formula & space group & system & method & remark & result \\
\hline
AuBGeS$_{4}$ & I$\bar{4}$ & in the AgBGeS$_{4}$ lattice & GGA-PBEsol & doubtful & electron effective mass 0.24 electron masses \\
Hf2S2TeSe & Pmc21 & - & SCAN+rVV10 & - & calculated band gap 0.00 eV \\
SnBiSe2 & P21/m & - & GGA-PBEsol & - & volume 26.7 Å³ per atom \\
Au$_{2}$CO$_{3}$ & P2$_{1}$/m & - & GGA-PBEsol & - & formation energy -0.50 eV per atom \\
Bi$_{3}$SbSe$_{2}$Te$_{4}$ & Pm & under biaxial strain of -2% in the (010) plane & evGW0@r2SCAN & - & calculated band gap 0.33 eV \\
zirconium tungsten carbide (Zr$_{2}$WC$_{2}$) & P4/mbm & - & HSE12s & - & volume 12.8 Å³ per atom \\
Na$_{2}$ZnSiS$_{4}$ & Pc & in the Ag$_{2}$ZnSiS$_{4}$ lattice & GGA-PBEsol & - & electron effective mass 0.31 electron masses \\
Cu$_{8}$Ga intermetallic & I4/mmm & - & r²SCAN & - & volume 11.8 Å³ per atom \\
ZrTa$_{7}$ intermetallic & P4/mmm & - & GAM & - & density of states within about 0.2 eV of the Fermi level 1.466 states/eV per atom \\
GeSnO$_{2}$I$_{2}$ & P4mm & - & DFT-LDA & - & density of states within about 0.2 eV of the Fermi level 0.362 states/eV per atom \\
iron indium silicide (Fe$_{2}$InSi) & P4/mmm & - & GGA-PBEsol & - & density of states within about 0.2 eV of the Fermi level 0.997 states/eV per atom; mean Fermi velocity 2.423 10⁵ m/s; spin polarisation near the Fermi level -49.50 %; shear modulus (Hill average) 81.35 GPa; Young's modulus (Hill average) 207.2 GPa; elastic constant C33 172.8 GPa \\
hafnium zirconium tantalum sulfide (HfZrTaS$_{6}$) & Cm & - & rVV10 & - & volume 21.8 Å³ per atom \\
BaSr$_{2}$AlO$_{4}$F & I4/mcm & - & HSE & - & lattice constant a 6.902 Å; lattice constant c 11.20 Å; density 5.261 g/cm³; mean distance to the nearest neighbour 2.139 Å; shortest distance from F to its first shell of neighbours 2.565 Å; longest distance from F to its first shell of neighbours 3.136 Å \\
In2Al2BP5 & Cm & -2.4% biaxial strain in the (010) plane & GW (G0W0@r2SCAN) & - & calculated band gap 1.41 eV \\
Y3Sc3AsSe5 & Cm & on the lattice of Y3Sc3AsS5 & r²SCAN & - & density of states within about 0.4 eV of the Fermi level 0.424 states/eV per atom \\
C$_{30}$H$_{18}$ & P2$_{1}$/c & - & HSE06+D3 & - & shortest distance from C to its first shell of neighbours 1.078 Å; longest distance from C to its first shell of neighbours 1.458 Å \\